With LDA, we obtain for the (100) facet of rutile GeO₂ in P4₂/mnm (15.6 Å thick) a surface formation energy of 1.34 J/m^2.
With PET-OMat-S (machine-learned potential), we obtain for the (110) surface of K3GaP2 in C2/c (7.3 Å film) a surface formation energy of 0.19 J/m^2.
Calculations on the (001) facet of rock-salt ScSb (11.8 Å thick) with PET-OMat-S (machine-learned potential) yield a surface formation energy of 0.51 J/m^2.
Calculations on the (110) facet of WGeSi in I4mm (9.3 Å thick) with PET-MAD-S 1.6 (machine-learned potential) yield a surface formation energy of 1.77 J/m^2.
With GGA-PBE, we obtain for the (110) facet of CoNiB in Fmmm (5.4 Å thick) a surface formation energy of 2.50 J/m^2.
With r²SCAN, we obtain for the (110) facet of NaCl-type LaSe (10.6 Å thick) a surface formation energy of 0.98 J/m^2.
Calculations on the (010) surface of BiSbSTe2 in Cm (6.3 Å film) with GGA-PBEsol yield a surface formation energy of 0.44 J/m^2.
Calculations on the (001) facet of modified-fluorite RuO₂ (9.6 Å thick) with GGA-PBEsol yield a surface formation energy of 1.75 J/m^2.
With GGA-PBEsol, we obtain for the (112̄0) facet of TlBiTe₂ in R3̄m (9.0 Å thick) a surface formation energy of 0.33 J/m^2.
With PET-MAD-S 1.6 (machine-learned potential), we obtain for the (110) facet of half-Heusler ScAuSn in F4̄3m (4.5 Å thick) a surface formation energy of 1.30 J/m^2.
With LDA, we obtain for the (010) surface of Al5InN6 in C2/m (13.3 Å film) (remark: doubtful: it includes the strain energy of another functional's geometry) a surface formation energy of 3.55 J/m^2.
With MACE-MPA-0 (machine-learned potential), we obtain for the (110) surface of LiGaSe2 in I-42d (10.4 Å film) a surface formation energy of 0.38 J/m^2.
Calculations on the (110) facet of zinc-blende GaBi (8.9 Å thick) with GGA-PBEsol yield a surface formation energy of 0.42 J/m^2.
Calculations on the (112̄0) facet of SrAlGeH in P3m1 (6.4 Å thick) with GGA-PBEsol yield a surface formation energy of 1.03 J/m^2.
With PBE+D3(BJ), we obtain for the (101̄0) facet of hexagonal CdS (7.3 Å thick) (remark: doubtful: it includes the strain energy of another functional's geometry) a surface formation energy of 0.48 J/m^2.
With GGA-PBEsol, we obtain for the (100) facet of Hf₂Ag in I4/mmm (8.0 Å thick) (remark: doubtful: it includes the strain energy of another functional's geometry) a surface formation energy of 2.12 J/m^2.